α-cristobalite SiO2(101) with 4.9 single silanols per nm², Si atom (in Cl3Si; bonded to 3 Cl, and to O of the surface) of the adsorbed product of the step O-SiMe3* + SiCl4 → O-SiCl3* + SiMe3Cl (earlier: SiMe3(NMe2) binds at O-H and loses NMe2 as HNMe2), coverage 0.61 per nm²
functional: HSE06 ΔSCF on r2SCAN+rVV10 geometries
remark: not checked against measurements; the product may have lower forms
Si 2p3/2 core-level shift with respect to Si bound to 4 Cl atoms in gaseous SiCl₄: -0.62 eV